{"compound": "Pd2CdAs", "space_group": "Cmcm, No. 63", "method": "r²SCAN", "mean atomic volume [Å^3/atom]": 17.0}
{"compound": "AcGeO2N", "space_group": "P21, No. 4", "method": "HSE06", "mean atomic volume [Å^3/atom]": 15.9}
{"compound": "LiBSe2", "space_group": "I-42d, No. 122", "method": "PBE", "mean atomic volume [Å^3/atom]": 18.0}
{"compound": "KCuZrSe3", "space_group": "Cmcm, No. 63", "method": "r2SCAN+rVV10", "mean atomic volume [Å^3/atom]": 23.7}